Calculated properties

We ran HSE06 on a neutral Si-on-C antisite (next to 3 Si and 1 Ti) in TiSi4C5 in I-4 (40-atom cell) and found that its average displacement of first-nearest-neighbor atoms away from the defect site is 0.326 Å and its largest host-atom relaxation distance is 0.638 Å.
We ran r2SCAN on a neutral vacancy on the nickel sublattice in Ni4CuIn in F-43m (supercell of 24 atoms) (remark: doubtful) and found that its average displacement of first-nearest-neighbor atoms away from the defect site is -0.058 Å and its largest host-atom relaxation distance is 0.065 Å.
When a neutral yttrium-on-palladium antisite defect (next to 8 Au and 4 Pd) in YPd3Au4 in C2/m (supercell of 32 atoms) is calculated with r2SCAN, the average displacement of first-nearest-neighbor atoms away from the defect site is 0.053 Å and the largest host-atom relaxation distance is 0.114 Å.
We ran r2SCAN on a neutral nickel-on-lithium antisite defect in LiNiF3 in R-3 (supercell of 40 atoms) (remark: doubtful: the result may have an error that comes from the set-up or the analysis) and found that its average displacement of first-nearest-neighbor atoms away from the defect site is 0.047 Å.
We ran r2SCAN on a neutral copper-on-gold antisite defect (site 3 of 3) in MnAu5Cu2 in Pbam (supercell of 32 atoms) and found that its average displacement of first-nearest-neighbor atoms away from the defect site is -0.058 Å and its largest host-atom relaxation distance is 0.123 Å.
When a neutral silicon-on-germanium antisite defect (site 4 of 4) in ordered Sn0.25Si0.25Ge0.5 in P3m1 (supercell of 32 atoms) is calculated with r2SCAN, the average displacement of first-nearest-neighbor atoms away from the defect site is -0.037 Å and the largest host-atom relaxation distance is 0.041 Å.
When a neutral vacancy on the gallium sublattice (site 4 of 4) in AuGa5Te8 in C2 (supercell of 56 atoms) is calculated with r2SCAN, the average displacement of first-nearest-neighbor atoms away from the defect site is -0.373 Å and the largest host-atom relaxation distance is 0.949 Å.
When a neutral gallium-on-phosphorus antisite defect in CuPt-ordered GaP0.5As0.5 in R3m (supercell of 28 atoms) is calculated with r2SCAN, the average displacement of first-nearest-neighbor atoms away from the defect site is 0.076 Å and the largest host-atom relaxation distance is 0.188 Å.
When a neutral gold-on-platinum antisite defect (next to 2 Au and 10 Pt) in Pt8Au in I4/mmm (supercell of 27 atoms) is calculated with r2SCAN, the average displacement of first-nearest-neighbor atoms away from the defect site is 0.009 Å and the largest host-atom relaxation distance is 0.022 Å.
We ran r2SCAN on a neutral vacancy on the copper sublattice (site 1 of 2) in Cu3VSe2Te2 in Cmm2 (supercell of 32 atoms) and found that its average displacement of first-nearest-neighbor atoms away from the defect site is -0.054 Å and its largest host-atom relaxation distance is 0.127 Å.
We ran r2SCAN on a neutral scandium-on-zinc antisite defect (site 1 of 2) in Sc4Zn3Al in R-3m (supercell of 32 atoms) and found that its average displacement of first-nearest-neighbor atoms away from the defect site is 0.128 Å and its largest host-atom relaxation distance is 0.187 Å.
When a neutral vacancy on the selenium sublattice (site 1 of 3) in ordered GaTe0.25Se0.75 in Pmn21 (supercell of 32 atoms) is calculated with rVV10, the average displacement of first-nearest-neighbor atoms away from the defect site is 0.063 Å and the largest host-atom relaxation distance is 0.556 Å.
We ran HSE06 on a neutral vacancy on the sulfur sublattice in Cs2Pt3S4 in Fmmm (supercell of 36 atoms) and found that its average displacement of first-nearest-neighbor atoms away from the defect site is 0.003 Å and its largest host-atom relaxation distance is 0.266 Å.
When a neutral vacancy on the cesium sublattice in CsAgO in I4/mmm (supercell of 36 atoms) is calculated with r2SCAN, the average displacement of first-nearest-neighbor atoms away from the defect site is 0.222 Å and the largest host-atom relaxation distance is 0.265 Å.
We ran r²SCAN+D3(BJ) on a neutral vacancy on the tellurium sublattice in ZnTe in P-3m1 (supercell of 36 atoms) and found that its average displacement of first-nearest-neighbor atoms away from the defect site is -0.275 Å and its largest host-atom relaxation distance is 0.610 Å.
When a neutral vacancy on the aluminum sublattice (6-fold site) in Al2O3 in P63/mmc (supercell of 40 atoms) is calculated with r2SCAN, the average displacement of first-nearest-neighbor atoms away from the defect site is 0.226 Å and the largest host-atom relaxation distance is 0.239 Å.
We ran r2SCAN on a neutral vacancy on the iron sublattice in TiVFeCo in F-43m (supercell of 32 atoms) (remark: doubtful) and found that its average displacement of first-nearest-neighbor atoms away from the defect site is -0.117 Å and its largest host-atom relaxation distance is 0.175 Å.
When a neutral Fe-on-Ge antisite in Fe3Ge in Pm-3n (32-atom cell) is calculated with r2SCAN, the average displacement of first-nearest-neighbor atoms away from the defect site is -0.018 Å and the largest host-atom relaxation distance is 0.019 Å.
We ran r2SCAN on a neutral vacancy on the tellurium sublattice (next to 2 Sn and 3 Y) in YAgSnTe3 in P21/m (supercell of 24 atoms) and found that its average displacement of first-nearest-neighbor atoms away from the defect site is -0.238 Å and its largest host-atom relaxation distance is 1.022 Å.
We ran r2SCAN on a neutral vacancy on the indium sublattice (site 5 of 7) in In7N2P2Sb3 in R3m (supercell of 42 atoms) and found that its average displacement of first-nearest-neighbor atoms away from the defect site is 0.722 Å and its largest host-atom relaxation distance is 0.723 Å.
We ran r2SCAN on a neutral vacancy on the zirconium sublattice (8-fold site) in LaZr2NbO8 in C2 (supercell of 24 atoms) and found that its average displacement of first-nearest-neighbor atoms away from the defect site is 0.402 Å and its largest host-atom relaxation distance is 1.169 Å.
When a neutral vacancy on the carbon sublattice (next to 2 Nb, 3 Ta and 1 V) in Ta3NbV2C3 in Cm (supercell of 27 atoms) is calculated with r2SCAN, the average displacement of first-nearest-neighbor atoms away from the defect site is 0.042 Å and the largest host-atom relaxation distance is 0.151 Å.
When a neutral vacancy on the nitrogen sublattice (next to 6 Nb) in ordered Ta0.6Nb0.4N in P-6m2 (supercell of 40 atoms) is calculated with r2SCAN, the average displacement of first-nearest-neighbor atoms away from the defect site is 0.013 Å and the largest host-atom relaxation distance is 0.023 Å.
When a neutral Si-on-Ge antisite in TaWGe2Si2 in P4/mmm (24-atom cell) is calculated with r2SCAN, the average displacement of first-nearest-neighbor atoms away from the defect site is -0.021 Å and the largest host-atom relaxation distance is 0.027 Å.